{"compound": "Ba3CdTa2O9", "space_group": "P-3m1", "system": "O vacancy, site 6i at 0.18 0.82 0.69", "method": "HSE", "remark": "further charges may be stable", "(2+/0) thermodynamic transition level above the valence band edge [eV]": 3.41, "(2+/0) thermodynamic transition level below the conduction band edge [eV]": 1.69}
{"compound": "BeCdSe₂", "space_group": "Pna2₁", "system": "H at an interstitial site", "method": "r2SCAN with HSE06 band edges", "(+/−) thermodynamic transition level above the valence band edge [eV]": 1.64, "(+/−) thermodynamic transition level below the conduction band edge [eV]": 1.18}
{"compound": "ordered Hf₀.₇₅Ti₀.₂₅O₂", "space_group": "P1̄", "system": "H at an interstitial site", "method": "HSE", "(+/0) thermodynamic transition level above the valence band edge [eV]": 3.47, "donor ionization energy (+/0) [eV]": 1.20, "acceptor ionization energy (0/−) [eV]": 4.60, "(0/−) thermodynamic transition level below the conduction band edge [eV]": 0.06}
{"compound": "CdCu₂SSnTe₃", "space_group": "Cm", "system": "H at an interstitial site", "method": "r2SCAN+rVV10 with HSE06 band edges", "remark": "further charges may be stable", "(+/−) thermodynamic transition level above the valence band edge [eV]": 0.61, "(+/−) thermodynamic transition level below the conduction band edge [eV]": 0.11}
{"compound": "spinel MgS₄Y₂", "system": "S vacancy", "method": "HSE", "remark": "further charges may be stable", "(2+/+) thermodynamic transition level above the valence band edge [eV]": 2.28, "(2+/+) thermodynamic transition level below the conduction band edge [eV]": 0.50, "(+/0) thermodynamic transition level above the valence band edge [eV]": 2.69, "donor ionization energy (+/0) [eV]": 0.09}
{"compound": "wurtzite AlN", "system": "substitutional B on the Al site", "method": "PBE0", "(+/0) thermodynamic transition level above the valence band edge [eV]": 0.92}
{"compound": "zircon (O₄SiZr)", "system": "Al–La complex (Al_Si–La_Zr)", "method": "r²SCAN", "(−/2−) thermodynamic transition level above the valence band edge [eV]": 0.49}
{"compound": "Cs₂H₁₂N₆Sn", "space_group": "P3̄", "system": "substitutional Ba on the Cs site", "method": "HSE", "(+/−) thermodynamic transition level above the valence band edge [eV]": 3.85, "(+/−) thermodynamic transition level below the conduction band edge [eV]": 0.39}
{"compound": "diamond cubic Si", "space_group": "Fd3̄m", "system": "Au–Bi complex (Au_Si–Bi_Si)", "method": "HSE", "remark": "at or just beyond a band edge in HSE06", "(2+/+) thermodynamic transition level above the valence band edge [eV]": -0.06, "(2+/+) thermodynamic transition level below the conduction band edge [eV]": 1.20, "(−/2−) thermodynamic transition level above the valence band edge [eV]": 1.14, "(−/2−) thermodynamic transition level below the conduction band edge [eV]": 0.00}
{"compound": "LuO₄Ta", "space_group": "I4₁/a", "system": "Ta antisite on the Lu site", "method": "DD-RSH-CAM", "remark": "further charges may be stable", "(2+/+) thermodynamic transition level above the valence band edge [eV]": 4.97, "(2+/+) thermodynamic transition level below the conduction band edge [eV]": 2.26, "(+/0) thermodynamic transition level above the valence band edge [eV]": 5.98, "donor ionization energy (+/0) [eV]": 1.25}
{"compound": "fluorite CaF₂", "system": "Na–vacancy complex (Na_Ca–V_F)", "method": "r²SCAN", "(+/0) thermodynamic transition level above the valence band edge [eV]": -0.10, "acceptor ionization energy (0/−) [eV]": 7.13, "(−/2−) thermodynamic transition level above the valence band edge [eV]": 8.19}
{"compound": "I₂OTa", "space_group": "C2/m", "system": "substitutional S on the O site", "method": "r2SCAN+rVV10 with HSE06 band edges", "acceptor ionization energy (0/−) [eV]": 1.59, "(0/−) thermodynamic transition level below the conduction band edge [eV]": 0.09}
{"compound": "PS₄Sb", "space_group": "P1̄", "system": "Sb vacancy, site 2i at 0.09 0.5 0.32", "method": "HSE", "(+/−) thermodynamic transition level above the valence band edge [eV]": 0.85, "(+/−) thermodynamic transition level below the conduction band edge [eV]": 1.90, "(−/3−) thermodynamic transition level above the valence band edge [eV]": 1.94, "(−/3−) thermodynamic transition level below the conduction band edge [eV]": 0.81}
{"compound": "SSr₃Te₂", "space_group": "I4/mmm", "system": "substitutional Li on the Sr site, site 2a at 0 0 0", "method": "DD-RSH-CAM", "remark": "further charges may be stable", "(+/−) thermodynamic transition level above the valence band edge [eV]": 0.28, "(+/−) thermodynamic transition level below the conduction band edge [eV]": 2.75}
{"compound": "In₂P₂Sr", "space_group": "P6₃/mmc", "system": "H at an interstitial site", "method": "r2SCAN+rVV10 with HSE06 band edges", "remark": "further charges may be stable", "(+/−) thermodynamic transition level above the valence band edge [eV]": 0.32, "(+/−) thermodynamic transition level below the conduction band edge [eV]": 0.70}
{"compound": "Ga₂MgO₄", "space_group": "P4₁22", "system": "substitutional Zn on the Ga site, site 4c at 0.25 0.25 0.38", "method": "r2SCAN with HSE06 band edges", "remark": "further charges may be stable", "acceptor ionization energy (0/−) [eV]": 1.46, "(0/−) thermodynamic transition level below the conduction band edge [eV]": 3.29}
{"compound": "Ca2GeO4", "space_group": "Pnma", "system": "Ca vacancy, site 4a at 0 0 0", "method": "HSE", "remark": "further charges may be stable", "(2+/+) thermodynamic transition level above the valence band edge [eV]": 0.74, "(2+/+) thermodynamic transition level below the conduction band edge [eV]": 4.75, "(+/−) thermodynamic transition level above the valence band edge [eV]": 1.47, "(+/−) thermodynamic transition level below the conduction band edge [eV]": 4.02, "(−/2−) thermodynamic transition level above the valence band edge [eV]": 1.61, "(−/2−) thermodynamic transition level below the conduction band edge [eV]": 3.88}
{"compound": "La2SiO5", "space_group": "P21/c", "system": "interstitial H", "method": "r2SCAN with HSE06 band edges", "remark": "further charges may be stable", "(+/−) thermodynamic transition level above the valence band edge [eV]": 3.88, "(+/−) thermodynamic transition level below the conduction band edge [eV]": 2.35}
{"compound": "wurtsalt N₂ZnZr", "space_group": "P3m1", "system": "substitutional Nb on the Zr site", "method": "DD-RSH-CAM", "remark": "further charges may be stable", "(+/0) thermodynamic transition level above the valence band edge [eV]": 2.40, "donor ionization energy (+/0) [eV]": 0.99, "acceptor ionization energy (0/−) [eV]": 2.79, "(0/−) thermodynamic transition level below the conduction band edge [eV]": 0.60}
{"compound": "BiCa₂NSr", "space_group": "P4/mmm", "system": "Ca vacancy", "method": "r2SCAN+rVV10 with HSE06 band edges", "acceptor ionization energy (0/−) [eV]": 0.00, "(0/−) thermodynamic transition level below the conduction band edge [eV]": 0.83, "(−/2−) thermodynamic transition level above the valence band edge [eV]": 0.02, "(−/2−) thermodynamic transition level below the conduction band edge [eV]": 0.81}
{"compound": "BaGe2O5", "space_group": "Cmce", "system": "N on O's site, site 8f at 0 0.17 0.4", "method": "r2SCAN with HSE06 band edges", "(3+/2+) thermodynamic transition level above the valence band edge [eV]": 0.08, "(3+/2+) thermodynamic transition level below the conduction band edge [eV]": 3.83, "acceptor ionization energy (0/−) [eV]": 1.74, "(0/−) thermodynamic transition level below the conduction band edge [eV]": 2.17}
{"compound": "baddeleyite (O₂Zr)", "system": "Ti–O complex (Ti_Zr–Oᵢ)", "method": "HSE", "(2+/+) thermodynamic transition level above the valence band edge [eV]": 1.02, "(2+/+) thermodynamic transition level below the conduction band edge [eV]": 4.19, "(+/0) thermodynamic transition level above the valence band edge [eV]": 1.28, "donor ionization energy (+/0) [eV]": 3.93, "(0/2−) thermodynamic transition level above the valence band edge [eV]": 2.36, "(0/2−) thermodynamic transition level below the conduction band edge [eV]": 2.85}
{"compound": "ordered CdSe₀.₅S₀.₅", "space_group": "P4̄m2", "system": "S antisite on the Cd site", "method": "HSE", "(2+/+) thermodynamic transition level above the valence band edge [eV]": 0.13, "(2+/+) thermodynamic transition level below the conduction band edge [eV]": 1.63, "(+/0) thermodynamic transition level above the valence band edge [eV]": 0.49, "donor ionization energy (+/0) [eV]": 1.27, "acceptor ionization energy (0/−) [eV]": 1.57, "(0/−) thermodynamic transition level below the conduction band edge [eV]": 0.19}
{"compound": "Ba₃O₆PtZn", "space_group": "R3̄c", "system": "Zn vacancy", "method": "DD-RSH-CAM", "remark": "further charges may be stable", "(+/0) thermodynamic transition level above the valence band edge [eV]": 0.67, "donor ionization energy (+/0) [eV]": 4.87, "acceptor ionization energy (0/−) [eV]": 1.42, "(0/−) thermodynamic transition level below the conduction band edge [eV]": 4.12, "(−/2−) thermodynamic transition level above the valence band edge [eV]": 1.75, "(−/2−) thermodynamic transition level below the conduction band edge [eV]": 3.79}